compound & space group & functional & remark & E$_{mix}$ (ref. BaSiSe$_3$ and BaPbSe$_3$, both C2/m) [meV per atom] \\
\hline
Ba2PbSiSe6 & C2 & DFT-PBEsol & doubtful: the cell and its end members may not have kept one structure & 48.23 \\